First-principles data

Q: What does r2SCAN+rVV10 give for K5GdO4 in Pmmn, orthorhombic?
A: The elastic shear modulus is 11 GPa and the modulus of elasticity in tension is 31 GPa.

Q: What does r2SCAN give for PdCd in P4/mmm, tetragonal?
A: The elastic shear modulus is 46 GPa and the modulus of elasticity in tension is 124 GPa.